crystal & system & method & remark & result \\
\hline
H + Co system (two neutral atoms in free space) & lowest electronic state found, head-on collision, vs. center-of-mass energy & scalar-relativistic r2SCAN & not checked against measurements; r2SCAN's free Co atom has a configuration that isn't the lowest in CCSD(T) & distance of closest approach (at 1 eV) 1.014 Å; distance of closest approach (at 3 eV) 0.940 Å; distance of closest approach (at 10 eV) 0.791 Å; distance of closest approach (at 30 eV) 0.610 Å; distance of closest approach (at 100 eV) 0.4229 Å \\
Cr + Hf system (two neutral atoms in free space) & lowest electronic state found, head-on collision, vs. center-of-mass energy & scalar-relativistic MP2 & not checked against measurements; lacks spin-orbit coupling, which matters here & distance of closest approach (at 100 eV) 1.022 Å \\
Sc + Cs system (two neutral atoms in free space) & lowest electronic state found, head-on collision, vs. center-of-mass energy & scalar-relativistic ωB97M-V & not checked against measurements & distance of closest approach (at 1000 eV) 0.614 Å; distance of closest approach (at 3000 eV) 0.4265 Å \\
an isolated pair of neutral Pd and Sn atoms & lowest electronic state found, head-on collision, by centre-of-mass energy & scalar-relativistic PBE0 & not checked against measurements & distance of closest approach (at 1 eV) 1.925 Å; distance of closest approach (at 3 eV) 1.846 Å; distance of closest approach (at 10 eV) 1.685 Å; distance of closest approach (at 30 eV) 1.480 Å; distance of closest approach (at 100 eV) 1.219 Å; distance of closest approach (at 300 eV) 0.965 Å \\